DFT results

When Ba3Te2Se [P-3m1] is calculated with r²SCAN+rVV10, the incompressibility is 35 GPa.